compound  symmetry  case  theory  formation energy [eV]
NaInSi2O6  C2/c  neutral O vacancy, O-rich  DFT-r2SCAN  5.24